V6KO11 (P21, #4) / r2SCAN+U / hole mass (at 13° from the normal to the bc plane): 3.1 m_e / hole mass (at 13° from c): 4.1 m_e / hole mass (along b): 14 m_e
CuNi4Si (C2/m, #12) / r²SCAN / resistivity times mean free path along worst axis: 10.1 ×10⁻¹⁶ Ω m²
Pt15Pd4Ir (P4/mmm, #123) / r²SCAN / states at the Fermi level: 1.64 per eV per atom
MoSi2 (Pnma, #62) / r²SCAN / electrons per atom (filled shells, Mo 4d): 5.6 / band centre from the Fermi level (filled shells, Mo 4d): -2.82 eV / electrons per atom (filled shells, Si 3p): 2.6 / band centre from the Fermi level (filled shells, Si 3p): -4.35 eV